First-principles data

Crystal  Case  Method  Zero-point correction to the activation barrier (from the adsorbed state) [eV]  Zero-point correction to the transition-state energy (relative to the separated reactants) [eV]  Zero-point correction to the adsorption energy before reaction [eV]  Zero-point correction to the reaction energy (from the separated reactants to the separated products) [eV]
α-cristobalite SiO2(101) with 4.9 single silanols per nm²  reaction O-BH2* + H2O → O-BH(OH)* + H2 (co-reactant's ligand exchange; following O-H* + BH3 → O-BH2* + H2; the grafted B is bonded to one O of the surface), 1.63 nm² cell  r2SCAN+rVV10  -0.15  0.04  0.19  -0.13